Simulation summary

## gas-phase reaction TeMe(NCO) → TeMe + NCO
a collision-limit estimate on PBE0-D3(BJ) results
remark: not checked against measurements; spin-orbit coupling is treated only roughly
log10 of an upper bound on the high-pressure rate constant in s⁻¹ (200 °C): -10.2
log10 of an upper bound on the high-pressure rate constant in s⁻¹ (300 °C): -5.4
log10 of an upper bound on the high-pressure rate constant in s⁻¹ (400 °C): -2.0